Computed values

At the AM05 level, a substitutional selenium impurity at the phosphorus site in Ga3NPAs [P3m1] (site fraction 1/4) shows a near-Fermi-level density of states (DOS, window half-width ≈ 0.4 eV) of 0.081 states/eV per atom. According to rev-vdW-DF2, an ultrathin sheet of PbO-type iron monotelluride (1 monolayer) (remark: doubtful) has a near-Fermi-level density of states (DOS, window half-width ≈ 0.2 eV) of 0.544 states/eV per atom and a degree of spin polarisation around E_F of -7.29 %. According to PBE, ScTaAlGaSi2 [C2] has a V/N of 16.6 Å^3/atom. According to PBEsol, a (0001) film of FeCo2 (about 12 Å thick ({111} on the underlying cubic axes), with Ir for the outermost Co) has a net spin moment of 1.21 μB/atom.